First-principles data

MgSbTe2Br (C2/m, No. 12) by r²SCAN => E_f -0.76 eV per atom
Zr6Cr3Ir2Pd (Cmmm) by SevenNet-0 (machine-learned potential) => lowest zone-centre optic mode frequency (negative when imaginary) 40.29 1/cm
Ba2TiSnO6 (Amm2, No. 38) by AM05 (remark: doubtful: it includes the strain energy of another functional's geometry) => E_f -2.72 eV per atom
Li2AgPSe3S (Cm, No. 8) by SevenNet-0 (machine-learned potential) (remark: doubtful: it relaxed to a cell whose proportions differ from the given one's by over 8%) => atomic volume 23.5 Å3/atom
MgLaScCd (F-43m, No. 216) by TASK => average DOS within approximately ±0.2 eV of the Fermi level 0.929 states/eV per atom, mean Fermi speed 2.963 10⁵ m/s
K2ZnPbO4 (P2/m, No. 10) by GW (G₀W₀@r2SCAN) => calculated lowest direct band-gap energy E_dir 2.772 eV
W4Mo (Fmmm) by r²SCAN => atomic volume 15.9 Å3/atom
CaMn2As2 (P21/m) by PBEsol (remark: doubtful) => E_f -0.53 eV per atom